First-principles data

1. Ba₄In₆Bi₇ (#229): r2SCAN+rVV10 states at the Fermi level per eV per atom of its element (Ba 5d) 0.19, states at the Fermi level per eV per atom of its element (In 5s) 0.073, states at the Fermi level per eV per atom of its element (In 5p) 0.21, states at the Fermi level per eV per atom of its element (Bi 6s) 0.039, states at the Fermi level per eV per atom of its element (Bi 6p) 0.24